DFT results

formula	space group	system	functional	net spin moment of the cell [μB]	largest spin moment on one atom [μB]
post-perovskite MgGeO<sub>3</sub>	-	Nb<sub>Ge</sub>, 1 in every 6 substituted	r2SCAN+rVV10	1	0.494
kyanite (Al<sub>2</sub>SiO<sub>5</sub>)	P-1	Bi<sub>Si</sub> (site 1 of 2), 1 in every 4 substituted	GGA-PBEsol	1	0.222